Calculated properties

Q: What does DFT (r2SCAN) give for Na3Li2ReO6 in #12?
A: The formation energy per atom is -1.99 eV/atom.

Q: What does DFT (r2SCAN) give for Sr2CuCoN2 in #47?
A: The formation energy per atom is -0.55 eV/atom.

Q: What does r²SCAN+rVV10 give for CuAs2Cl in R3m?
A: The formation energy per atom is -0.27 eV/atom.

Q: What does DFT (r2SCAN) give for Hf3Pt4Si4 in #71?
A: The formation energy per atom is -1.01 eV/atom.

Task: estimate the DFT (r2SCAN) result for SrY4Au5 in #123.
Answer: formation energy per atom -0.89 eV/atom

Task: estimate the DFT (r2SCAN) result for HfCo2Pd in #123.
Answer: formation energy per atom -0.31 eV/atom

Q: What does DFT (r2SCAN) give for TaNi2Pt in #63?
A: The formation energy per atom is -0.51 eV/atom.

Task: estimate the DFT (r2SCAN) result for La8PdZn2 in C2/m.
Answer: formation energy per atom -0.26 eV/atom

Q: What does r²SCAN+U give for Ca3Co2O7 in Cc?
A: The formation energy per atom is -2.13 eV/atom.

Q: What does r²SCAN+rVV10 give for SmInSnBr6 in #149?
A: The formation energy per atom is -1.35 eV/atom.

Task: estimate the DFT (r2SCAN) result for TiMnRh2 in #123.
Answer: formation energy per atom -0.74 eV/atom

Task: estimate the r²SCAN+rVV10 result for SrGe3Se4 in #6.
Answer: formation energy per atom -0.72 eV/atom